Calculated properties

PBE run on Co3NiSi4 [R3, No. 146] finished: ΔHf = -0.57 eV/atom
PBEsol run on NaGe2 [P-3m1, No. 164] finished: ΔHf = -0.03 eV/atom
MS2 run on GeSi2 [P3m1, No. 156] (remark: doubtful: it includes the strain energy of another functional's geometry) finished: ΔHf = 0.03 eV/atom
LDA run on RuCoAl2 [P4/mmm, No. 123] finished: ΔHf = -0.67 eV/atom
optB86b-vdW run on ZrTi2N3 [P-3m1], P-3m1 order with 17% unlike pairs (remark: doubtful: it includes the strain energy of another functional's geometry) finished: ΔHf = -1.93 eV/atom
PBEsol run on LiCuSb [P6_3mc, No. 186] finished: ΔHf = -0.28 eV/atom
LDA run on GaBP2 [P3m1, No. 156] finished: ΔHf = -0.13 eV/atom
PBEsol run on Sr2SnTiO6 [P4/mmm, No. 123], initially P4/mmm finished: ΔHf = -2.77 eV/atom
PBE run on InBAsSb [R3m, No. 160] finished: ΔHf = 0.22 eV/atom
MACE-MPA-0 (machine-learned potential) run on PbGe2C [R3m, No. 160] finished: ΔHf = 0.67 eV/atom
r2SCAN run on RbFePBr [Cc, No. 9] (remark: doubtful: it includes the strain energy of another functional's geometry) finished: ΔHf = -0.48 eV/atom
MACE-MPA-0+D3(BJ) (machine-learned potential) run on SnPtS2Se2 [P2/m] finished: ΔHf = -0.46 eV/atom
PET-OMat-S (machine-learned potential) run on TiMoSi4 [Amm2, No. 38] (remark: doubtful: it relaxed to a cell whose proportions differ from the given one's by over 8%) finished: ΔHf = -0.36 eV/atom
PET-OMat-S+D3(BJ) (machine-learned potential) run on ordered GaSe0.25S0.75 [P-6m2, No. 187] finished: ΔHf = -0.67 eV/atom
r2SCAN+rVV10 run on GeBi4Te7 [P-3m1, No. 164] finished: ΔHf = -0.22 eV/atom [measured: formation enthalpy -191 kJ/mol]
r2SCAN run on KScZr2O6 [Amm2, No. 38] (remark: doubtful: it includes the strain energy of another functional's geometry) finished: ΔHf = -3.35 eV/atom
LDA run on WMoIrO9 [P4mm, No. 99] (remark: doubtful: it includes the strain energy of another functional's geometry) finished: ΔHf = -1.80 eV/atom
SevenNet-l3i5+D3(BJ) (machine-learned potential) run on SbIn3O6 [R3, No. 146] finished: ΔHf = -1.50 eV/atom
LDA run on ZnO [P63/mmc] finished: ΔHf = -1.36 eV/atom [measured: ZnO (zincite, P63mc): formation enthalpy -348.3 kJ/mol (298 K)]
LDA run on BaAl2TiO6 [P4/mmm] (remark: doubtful: it includes the strain energy of another functional's geometry) finished: ΔHf = -3.04 eV/atom
MACE-MPA-0 (machine-learned potential) run on Ba3SrSn2O8 [Amm2, No. 38] finished: ΔHf = -2.48 eV/atom
PET-OMat-S (machine-learned potential) run on ZrAu2 [I4/mmm, No. 139] finished: ΔHf = -0.62 eV/atom
WC run on PtCoB2 [Pmn2_1, No. 31] (remark: doubtful: it includes the strain energy of another functional's geometry) finished: ΔHf = -0.18 eV/atom
PBE run on Mn2CoNi [P2/m] (remark: not the ground state) finished: ΔHf = 0.14 eV/atom